Compound	System	Theory	Effective coordination number of Hf	Average bond distance of Hf to its bonded neighbors [angstrom]	Effective coordination number of Zr	Average bond distance of Zr to its bonded neighbors [angstrom]	Effective coordination number of O	Average bond distance of O to its bonded neighbors [angstrom]
antipolar orthorhombic (Pbca) Hf0.5Zr0.5O2	clamped to the polar phase's (101) plane at 0% biaxial strain, in its own lowest orientation, one quasi-random Hf16Zr16O64 cell	r2SCAN+rVV10	6.9	2.138	6.8	2.150	3.5	2.142